Calculated properties

HSE12 gives rhombohedral Fe3Cu4 in R3 (+1.5% biaxial strain parallel to (10-10)) a calculated energy gap of 0.0 eV.

DFT-HSE06 gives monoclinic Zn3Si2GeP6 in C2 a calculated energy gap of 1.4 eV.

QSGW gives orthorhombic ScNbF8 in Amm2 a calculated energy gap of 9.7 eV.

DFT-HSE06 gives Rb2ReF6 in P-3m1 (on the lattice of K2ReF6) a calculated energy gap of 4.1 eV.

DFT-PBEsol predicts that tetragonal SrAu4Sb4 in I4/m (cell parameters taken from SrAu4Bi4) has a calculated energy gap of 0.0 eV.

DFT-HSE06 predicts that orthorhombic BaCaMg4Bi4 in Cmmm has a calculated energy gap of 0.2 eV.

r2SCANh gives tetragonal Sr2Ag2SeTeF2 in P4mm a calculated energy gap of 2.0 eV.

DFT (LDA) gives tetragonal Ru5Pt4 in I4/mmm a calculated energy gap of 0.0 eV.